Calculated properties

## thermal ALD cycle Pt(CH2CHCH2)2/purge/O2/purge/CH3OH/purge for Pt growth on Pt(111), doses: 10 Pa for 2 s then 100 Pa for 10 s then 100 Pa for 10 s, with 5 s purges
a mean-field microkinetic model on r2SCAN+rVV10//rev-vdW-DF2 (worse than guessing on published processes) results
remark: this model missed its lab check; depends on steps whose barriers are unknown; the precursor already loosens a ligand as it lands; the model has no sink for the precursor's carbon, so any that stays limits growth; self-limited growth; growth that counts as self-limited may still rise with the dose
net Pt deposition per ALD cycle at 400 °C: 7.5 atoms/nm²